Computed values

| Compound | System | Functional | Remark | Bader charge on the reacting Hf atom in the transition state [e] | Bader charge on the reacting O atom in the transition state [e] | Bader charge on the reacting F atom in the transition state [e] | Bader charge on the reacting H atom in the transition state [e] |
|---|---|---|---|---|---|---|---|
| amorphous HfO2 with 6.7 F per nm² | etch step *HfF5 + HF(g) → *HfF5-F + H (on 1 O) (HF splitting its H-F bond), at a site where one Hf atom starts bonded to F at 1.89, F at 2.06, F at 2.09, F at 2.15, F at 2.16, O at 1.96 Å, 1.19 nm² cell | r²SCAN+rVV10 | one patch of a glass that a learned potential made; one site of one small amorphous model; the surface is metastable, as it has a lower form | 2.86 | -1.38 | -0.75 | 0.68 |